DFT results

| Compound | System | Functional | Remark | Result |
|---|---|---|---|---|
| antiparallel bilayer of boron phosphide on WS2 in AbA Cb stacking | bottom-up stacking notation, uppercase anions, strained into a commensurate 1×1 cell | rev-vdW-DF2 | not checked against measurements; sensitive to the choice of valence shells | energy relative to AbA Ba stacking -27.86 meV per unit cell; interlayer spacing d (between the facing atomic planes) 3.283 Å |
| antiparallel bilayer of boron phosphide on MoS2 midway between AbA Ba and AbA Cb stacking | bottom-up stacking notation, uppercase anions, strained into a commensurate 1×1 cell | DFT (LDA) | not checked against measurements | energy relative to AbA Ba stacking -5.53 meV per unit cell; interlayer spacing d (between the facing atomic planes) 3.330 Å; electrostatic potential step Δφ across the slab (vacuum above minus below) 227.6 mV |